Within DD-PBE0 on HSE06 geometries, a nearest-neighbor Vac_{O}–Vac_{O} pair in zircon-type ZrSiO4 (spin-1/2 center with charge -3 and roughly C1 symmetry) is found to have a total spin-up minus spin-down population of the O atoms of 0.19 electrons, a total spin-up minus spin-down population of the Si atoms of 0.07 electrons and a total spin-up minus spin-down population of the Zr atoms of 0.73 electrons. Within r2SCAN on HSE06 geometries, Pd on Zr's site in monoclinic ZrO2 (P21/c) (charge -1, spin 1/2, about C1 symmetry) is found to have a total spin-up minus spin-down population of the O atoms of 0.32 electrons, a total spin-up minus spin-down population of the Pd atoms of 0.65 electrons and a total spin-up minus spin-down population of the Zr atoms of 0.03 electrons. A nearest-neighbor S_{O}–Vac_{O} pair in low quartz (SiO2) (spin-1/2 center with charge -1 and roughly C1 symmetry) was studied in PBEsol on HSE06 geometries (remark: a lower, rearranged state exists), where its total spin-up minus spin-down population of the O atoms equals 0.32 electrons, its total spin-up minus spin-down population of the S atoms equals 0.04 electrons and its total spin-up minus spin-down population of the Si atoms equals 0.65 electrons. Re_{Ti} in rutile TiO2 (charge 0, spin 3/2, about D2h symmetry) was studied in HSE06 hybrid DFT, where its total spin-up minus spin-down population of the O atoms equals 0.57 electrons, its total spin-up minus spin-down population of the Re atoms equals 2.15 electrons and its total spin-up minus spin-down population of the Ti atoms equals 0.29 electrons. Sb on Sn's site next to Zn on Sn's site in rutile SnO2 (P42/mnm) (charge 0, spin 1/2, about Cs symmetry) was studied in r2SCAN on HSE06 geometries, where its total spin-up minus spin-down population of the O atoms equals 1.02 electrons, its total spin-up minus spin-down population of the Sb atoms equals 0.00 electrons, its total spin-up minus spin-down population of the Sn atoms equals -0.02 electrons and its total spin-up minus spin-down population of the Zn atoms equals 0.00 electrons.